DFT results

formula	symmetry	system	theory	remark	result
GaAs	F-43m	Y on Ga's site at the coherent twin boundary on (111), a rotation twin, charge 0, relative to its site in the bulk	PBEsol on rescaled r²SCAN geometries (VASP)	not checked against measurements	site energy (1.2 Å from the fault's middle towards the anion face, in hexagonal stacking) -0.080 eV; site energy (2.0 Å from the fault's middle towards the cation face, in cubic stacking) -0.112 eV
bare (100) face of TiN	-	reaction MoOCl4 → MoOCl3* + Cl* at a full inhibitor layer of pyridine (bound by pyridine → C5H4N* + ½ H2; 4.5 per nm²), less one molecule per cell,, 1.78 nm² surface unit cell, gas-phase pressure of 10 Pa	transition-state theory on rev-vdW-DF2//r²SCAN+rVV10	not checked against measurements; no saddle was found; the product can fall back, so it assumes a further step that takes 1 s; the products lie above the transition state; with estimated vibrations	log10 of the net rate per site in s⁻¹, ignoring competing reactions (250 °C) -3.2; log10 of the net rate per site in s⁻¹, ignoring competing reactions (400 °C) -2.5; log10 of the net rate per site in s⁻¹, ignoring competing reactions (550 °C) -2.5
cyclo[CCH(O)CH2CH2CHCH]_ads → cyclo[CCH(O)CH2CHCHCH]_ads + H_ads at the ruthenium (10-11) surface	-	-	rev-vdW-DF2	-	C-H distance in the transition state (breaking bond) 1.50 Å; magnitude of the transition state's imaginary frequency (rigid slab) 907 cm-1; net Bader charge on the adsorbate in the transition state -1.04 e; zero-point correction to the forward barrier -0.13 eV
otherwise H-covered (11-20) surface of 4H-SiC	-	reaction BH3(g) → BH2* + H* (dissociative adsorption; BH2 goes to the C atom and H to the Si atom) at two bonded surface atoms (bare Si and bare C), in-plane supercell area 1.07 nm²	r²SCAN+rVV10	this method missed its lab check on barriers; no saddle was found; the barrier from the intact adsorbed state is unknown	activation barrier (from the start of the path) 0.00 eV
gas-phase ion-pair formation e⁻ + PO(OMe)2 → PO(OMe)⁻ + OCH3⁺ (rearranged) + e⁻	-	-	r²SCAN-D4//ωB97X-D3(BJ)	not checked against measurements	thermochemical threshold energy at 0 K 8.97 eV
amorphous Al2O3 with 7.2 OH per nm²	-	reaction O-H* + Mo(PhEt)2 → O-Mo(PhEt)(PhEt·H)* (Mo(PhEt)2 = bis(ethylbenzene)molybdenum) at a full inhibitor layer of bis(dimethylamino)dimethylsilane (bound by SiMe2(NMe2)2 + H* → SiC4H12N* + C2H7N; 1.8 per nm²), 1.11 nm² cell	r²SCAN+rVV10	not checked against measurements; a spectator ligand has slipped on or left its metal; an unconfirmed saddle; crowded by its periodic images; one patch of a glass that a learned potential made; the slab has a lower form	activation barrier (from the adsorbed state) 3.21 eV
a free-standing (101) film of 6 cation layers cut from polar orthorhombic (Pmn21) HfO2	-	indexed on a 3.4 × 5.1 × 3.8 Å cell, 1×2 cell, with 1 × (O²⁻ added on the positive face and O²⁻ taken off on the negative face) per 52 Å² cell	HSE06 on r²SCAN+rVV10 geometries	not checked against measurements	energy of the crystal that it was cut from relative to the bulk monoclinic (P21/c) phase 135.6 meV per cation
bare (100) face of TiC	-	H2 adsorbed, 1.21 nm² surface unit cell, gas-phase pressure of 10 Pa	transition-state theory on rev-vdW-DF2//r²SCAN+rVV10	not checked against measurements	log10 of the equilibrium fractional coverage by the intact molecule, ignoring reactions (250 °C) -8.7